With r2SCAN, we obtain for LuFe₄Al₈ (I4/mmm) a lattice constant a of 8.658 Å and a c-axis length of 4.979 Å. Measurements on LuFe4Al8 (I4/mmm) find a = 8.687, c = 4.982 Å (CeMn4Al8 type).